Compound; Method; Remark; Calculated Tauc gap [eV]; Refractive index at 633 nm
amorphous (HfO₂)₀.₇₃(ZrO₂)₀.₁₆(BaO)₀.₁₁; r2SCAN with HSE06's shift; a learned potential made the glass; 5.38; 2.069